Formula; Symmetry; System; Method; Shear modulus (VRH average) [GPa]; VRH Young's modulus [GPa]; Poisson's ratio νH in the Hill approximation; Isotropic aggregate VP [km/s]; Transverse elastic wave velocity in the polycrystal [km/s]; Elastic Debye temperature θD [K]
Co8NiPd; Pmmn; 2 + 2 superlattice; EAM (force field); 59.44; 160.2; 0.348; 5.281; 2.553; 377.5
monoclinic Ti4Zn2ON; C2/m, monoclinic; 2:2 superlattice; SevenNet-0 (machine-learned potential); 59.62; 157.6; 0.322; 6.284; 3.220; 460.1